Simulation summary

Al4Ga2PN5 (C2) by HSE06 (remark: doubtful: it includes the strain energy of another functional's geometry) -> mixing enthalpy with respect to Immm Al2GaP3 and Immm Al2GaN3 243.6 meV per atom